Simulation summary

r²SCAN gives Ba2AgGe3 [No. 69] a formation enthalpy of -0.62 eV per atom. r²SCAN gives Au10Ga2Bi [P-1] a formation enthalpy of 0.00 eV per atom. r2SCAN+rVV10 gives K3Na2SnAs3 [Cmce] a formation enthalpy of -0.61 eV per atom. r2SCAN+rVV10 gives C18H14N4OS [No. 4] a formation enthalpy of -0.01 eV per atom. r²SCAN predicts that Zr20Sn13 [No. 10] has a formation enthalpy of -0.64 eV per atom. r²SCAN predicts that ordered PdGe0.5Si0.5 [No. 26] has a formation enthalpy of -0.45 eV per atom. r²SCAN predicts that La6ScAg5 [No. 65] has a formation enthalpy of -0.18 eV per atom. r2SCAN+rVV10 predicts that CsKNaCl3 [No. 11] has a formation enthalpy of -2.22 eV per atom.